Calculated properties

formula  space group  case  functional  remark  result
Mg8SiSn3  -  (111) slab, thickness ~12 Å, Cd replacing the outermost Mg atoms  LDA  doubtful  work function φ 4.18 eV
cubic Mn2TaGe  Fm-3m, No. 225  (110) surface, slab thickness = 10.4 Å  r2SCAN  -  work function φ 4.50 eV
trigonal Hf3S3Se2Te  P3m1, No. 156  Sb incorporated on the Te sublattice (Sb(Te)), 1-in-4 replacement  PET-OMat-S (machine-learned potential)  doubtful: it includes the strain energy of another functional's geometry  substitutional energy 1.23 eV
Y3Ge2Si2  C2/m  (001) surface, 13.4 Å film  PBEsol  -  specific surface energy 1.14 J m⁻²
V7Co  Im-3m  -  HSE06  -  N(E) within ~0.4 eV of EF 0.914 states/eV per atom
AlSr  -  (11-20) slab, roughly 9 angstroms thick  HSE06  -  N(E) within ~0.2 eV of EF 0.792 states/eV per atom
tetragonal PdCo4Se8  I-4m2, No. 119  neutral Se monovacancy (V(Se)) (4-fold site), 26-atom supercell  r2SCAN  -  mean radial shift ⟨Δr⟩ of the defect's first neighbours (negative if inward) 0.087 Å; maximum change in position of a host atom 0.147 Å
orthorhombic AlGa2PAs2  Imm2, No. 44  (010) surface, slab thickness = 4.0 Å  PBEsol  -  IP 5.38 eV
rhombohedral Po3Bi2  R-3m, No. 166  free-standing 2D crystal, 1 layer thick  rev-vdW-DF2  -  energy of cleavage 0.42 J m⁻²
monoclinic Sc8Te11Se  C2, No. 5  -  HSE06  -  computed bandgap energy 0.67 eV
rhombohedral Al2Ga4InAs7  R3m, No. 160  neutral As monovacancy (V(As)) (site 3 of 7), 42-atom host supercell, chemical potentials taken from the elemental phases  rev-vdW-DF2  doubtful: it includes the strain energy of another functional's geometry  E_f 3.70 eV
orthorhombic Sc4AsSb3  Cmmm, No. 65  Bi incorporated on the As sublattice (Bi(As)), 1-in-4 replacement  HSE06  -  N(E) within ~0.4 eV of EF 0.126 states/eV per atom
trigonal Zn5Hg3S5Se3  P3m1, No. 156  Br incorporated on the Se sublattice (Br(Se)) (next to 4 Hg), 1-in-9 replacement  BEEF-vdW  doubtful: the moment doesn't fit the electron count, so bands are partly filled on this k-mesh  net spin magnetic moment per cell 0.552 Bohr magnetons; maximum local spin moment 0.026 Bohr magnetons
tetragonal HgRb2O2  I4/mmm, No. 139  (110) surface, slab thickness = 5.8 Å  LDA  -  IP 4.06 eV
monoclinic AlCuSSe  Cc, No. 9  -  PET-OMat-S (machine-learned potential)  -  K0 73 GPa
triclinic Si8Ge3Sn5  P1, No. 1  B incorporated on the Si sublattice (B(Si)) (site 5 of 8), 1-in-16 replacement  r2SCAN  -  a-axis lattice constant 4.050 Å; unit cell dimension b 9.180 Å; length of lattice vector c 10.81 Å; average distance from the dopant site to its 4 nearest neighbors 2.107 Å; change in cell volume per atom -2.882 %
MgTi2Pd4Zn  R-3m  neutral Pd-on-Mg antisite, 32-atom cell, from the pure elements  HSE06  doubtful: it includes the strain energy of another functional's geometry  E_f 0.24 eV
orthorhombic MoWS2Te2  Pmm2, No. 25  Sc incorporated on the Mo sublattice (Sc(Mo)) (10-fold site), 1-in-4 replacement  r2SCAN+rVV10  -  a-axis lattice constant 3.302 Å; unit cell dimension b 13.73 Å; length of lattice vector c 5.896 Å; average distance from the dopant site to its 2 nearest neighbors 2.441 Å; change in cell volume per atom 1.402 %
MgHgS2  Pna21  (010) surface, 4.1 Å film  HSE06  -  computed bandgap energy 3.32 eV
AgScP2Se6  -  free-standing 2D crystal  HSE06  -  E_vac − E_CBM 3.63 eV
monoclinic SnVS2Se2  Pm, No. 6  Bi incorporated on the Sn sublattice (Bi(Sn)) (next to 1 S and 5 Se), 25% Bi-doped  PBEsol+DMFT  -  largest local d moment surviving at long times in the paramagnet 0.639 Bohr magnetons; maximum equal-time d-shell moment 1.905 Bohr magnetons
trigonal SnHfS4  P3m1, No. 156  Lu incorporated on the Hf sublattice (Lu(Hf)) (site 1 of 2), 1-in-6 replacement  vdW-DF2  doubtful  substitutional energy 0.38 eV
rhombohedral NbHf3N4  R-3m, No. 166  (11-20) surface, slab thickness = 6.3 Å  r2SCAN  -  N(E) within ~0.2 eV of EF 0.459 states/eV per atom
tetragonal Cs2TeCl4Br2  I4/mmm, No. 139  neutral Cs monovacancy (V(Cs)), 36-atom host supercell, chemical potentials taken from the elemental phases  MS-B86bl  doubtful: it includes the strain energy of another functional's geometry  E_f 4.55 eV
orthorhombic Sn2MnTiSr6O14  Amm2, No. 38  -  BEEF-vdW  -  maximum local spin moment 2.681 Bohr magnetons
cubic Cu3SbS4  P-43m, No. 215  -  AM05  -  N(E) within ~0.4 eV of EF 0.351 states/eV per atom
monoclinic Al6P5Sb  C2, No. 5  S incorporated on the Sb sublattice (S(Sb)), 1-in-4 replacement  PET-OMAD-S (machine-learned potential)  -  substitutional energy -1.86 eV
hexagonal Re2Zr  P6_3/mmc, No. 194  -  r2SCAN  -  V/N 17.3 Å³/atom
Ca4Al6O13  I-43m  Fe substituting for Al, 1 in 12  DD-RSH-CAM  -  computed widest DOS gap near the Fermi level EF 7.894 eV; computed HOMO-LUMO gap 7.894 eV; net spin magnetic moment per cell 5 Bohr magnetons; maximum local spin moment 4.288 Bohr magnetons
orthorhombic Bi2CaO4  Fdd2, No. 43  -  r2SCAN  -  hole effective mass (harmonic mean over directions) 0.650 m_e
AlNiSc2  -  (110) slab, roughly 9 angstroms thick  PBEsol  -  N(E) within ~0.2 eV of EF 0.824 states/eV per atom
Nb4SiBi2  -  (100) film, about 10 Å thick (on the ordered crystal's own axes), with Ta for the outermost Nb  HSE03  -  work function φ 4.44 eV